Calculated properties

formula & space group & functional & photon energy at which the direct absorption coefficient reaches 10 μm⁻¹ [eV] & α$_{dir}$(589 nm) [per μm] & maximum theoretical PV efficiency for a 0.5-micrometer-thick absorber (direct absorption only) [%] \\
\hline
lithium iodide & Fm-3m & r2SCAN shifted to the HSE06 gap + SOC & 5.49 & 0.00 & 0.0 \\